First-principles data

Within r2SCAN, the (100) surface of YWN3 (Ama2) (ending in YWN3 over YWN3, from the bulk band edges) is found to have an electron affinity (EA) of 3.0 eV.

the (001) ordered Ta0.2Nb0.8Mo surface (P4/mmm, No. 123) (terminated by a half-occupied layer of Nb over Mo and Ta and, on the other side, terminated by a half-occupied layer of Nb over Mo, Nb, Mo, Nb, Mo and Nb) was studied in r2SCAN, where its average surface energy equals 3.40 J/m2 and its average isotropic surface stress (positive = tensile) equals 2.4 N/m.

A hydrogen interstitial defect in ordered LiTa0.125Nb0.875O3 (R3, No. 146) was studied in r2SCAN with HSE06 band edges, where its unpaired electron count at charge +1 equals 0.00, its unpaired electron count at charge 0 equals 1 and its unpaired electron count at charge -1 equals 0.00.

Within r2SCAN with HSE06 band edges, interstitial H in Li2Pt(IO3)6 (P3) (in equilibrium with the phases into which the crystal would decompose) (remark: further charges may be stable) is found to have a formation energy with the Fermi level at midgap of 0.77 eV.

the (100) Sc8Te3 surface (C2/m, No. 12) (terminated by ScTe2 over Te) was studied in r2SCAN, where its work function equals 3.7 eV.

Within r2SCAN with HSE06 band edges, Ti on Ta's site in ZnTa2O6 (P42/mnm) (in the growth that favours it most) is found to have a formation energy in the +1 charge state with the Fermi level at the valence band maximum of 1.03 eV, a formation energy in the -1 charge state with the Fermi level at the valence band maximum of 2.44 eV and a formation energy in the -2 charge state with the Fermi level at the valence band maximum of 6.33 eV.

Within r2SCAN, the (110) L12 Ni3Pd surface (Pm-3m, No. 221) (terminated by a half-occupied layer of Ni over NiPd) is found to have a tensile surface stress τ averaged over in-plane directions of 2.0 N/m.

A cobalt substitutional on magnesium in SrMgSbF (P4/nmm, No. 129) (under the most favorable growth conditions for the defect) was studied in r2SCAN with HSE06 band edges (remark: further charges may be stable), where its formation energy with the Fermi level at midgap equals 0.69 eV.

Within HSE06, gallium on the magnesium site in MgGa2SiAs4 (I-42m, No. 121) is found to have a (+1/0) charge transition level above the VBM of 1.54 eV and a (+1/0) charge transition level below the CBM of 0.01 eV.

A hydrogen interstitial defect in Bi2S6O21 (P-1, No. 2) (under the most favorable growth conditions for the defect) was studied in r2SCAN+rVV10 with HSE06 band edges, where its formation energy in the +1 charge state with the Fermi level at the valence band maximum equals -2.31 eV and its formation energy in the -1 charge state with the Fermi level at the valence band maximum equals 4.13 eV.

Within HSE06, the (100) Ba2In2O5 surface (Pmm2, No. 25) (terminated by In2O3 over Ba2O2, from the bulk band edges) is found to have an ionisation energy of 5.5 eV.

SnIr2S5 (P2/m, No. 10) was studied in r2SCAN+rVV10, where its electron affinity of an isolated layer equals 5.15 eV, its monolayer thickness excluding van der Waals radii equals 11.31 Å, its layer-to-layer distance in the crystal equals 11.87 Å and its shortest interlayer contact distance d_min equals 3.57 Å.